Calculated properties

triclinic C12H11IN2O in P-1, no. 2 was studied in r2SCAN+rVV10, where its electron density of states mass equals 6.8 m_e, its effective density of conduction states at 300 K equals 4.4e+20 per cm³, its distance to the next conduction band equals 0.09 eV, its hole mass equals 6.1 m_e, its hole density of states mass equals 5.0 m_e and its effective density of valence states at 300 K equals 2.8e+20 per cm³.
Within r2SCAN+rVV10, triclinic C38H30Cl2O2P2Ru in P-1, no. 2 is found to have an electron density of states mass of 9.0 m_e, an effective density of conduction states at 300 K of 6.8e+20 per cm³, a distance to the next conduction band of 0.00 eV, a hole mass of 46 m_e, a hole density of states mass of 14 m_e and an effective density of valence states at 300 K of 1.3e+21 per cm³.
Within r2SCAN+rVV10, tetragonal RbHgF in P4/nmm, no. 129 is found to have an electron density of states mass of 1.1 m_e, an effective density of conduction states at 300 K of 2.7e+19 per cm³, a distance to the next conduction band of 0.00 eV, a hole mass of 1.0 m_e, a hole density of states mass of 2.9 m_e and an effective density of valence states at 300 K of 1.3e+20 per cm³.
trigonal NaAcFeH6 in P3m1, no. 156 was studied in r²SCAN, where its electron density of states mass equals 1.6 m_e, its effective density of conduction states at 300 K equals 5.2e+19 per cm³, its distance to the next conduction band equals 1.25 eV, its hole mass equals 8.1 m_e, its hole density of states mass equals 18 m_e and its effective density of valence states at 300 K equals 2e+21 per cm³.
Within r2SCAN+rVV10, trigonal KLiReBr6 in P-31c, no. 163 is found to have an electron density of states mass of 9.4 m_e, an effective density of conduction states at 300 K of 7.2e+20 per cm³, a distance to the next conduction band of its spin of 0.00 eV, a hole mass of 8.3 m_e, a hole density of states mass of 7.3 m_e and an effective density of valence states at 300 K of 4.9e+20 per cm³.
trigonal TlW2MoO8 in P-3m1, no. 164 was studied in r2SCAN+U, where its electron density of states mass equals 2.3 m_e, its effective density of conduction states at 300 K equals 8.7e+19 per cm³, its distance to the next conduction band of its spin equals 0.15 eV, its hole mass equals 3.1 m_e, its hole density of states mass equals 7.7 m_e and its effective density of valence states at 300 K equals 5.4e+20 per cm³.
Ga2SeS in P-3m1 was studied in r2SCAN+rVV10, where its electron density of states mass equals 2.0 m_e, its effective density of conduction states at 300 K equals 7e+19 per cm³, its distance to the next conduction band equals 0.08 eV, its hole mass equals 0.47 m_e, its hole density of states mass equals 0.97 m_e and its effective density of valence states at 300 K equals 2.4e+19 per cm³.
Within r²SCAN, monoclinic Li4RhNbO6 in C2, no. 5 is found to have an electron density of states mass of 13 m_e, an effective density of conduction states at 300 K of 1.2e+21 per cm³, a distance to the next conduction band of 0.03 eV, a hole mass of 4.4 m_e, a hole density of states mass of 4.8 m_e and an effective density of valence states at 300 K of 2.7e+20 per cm³.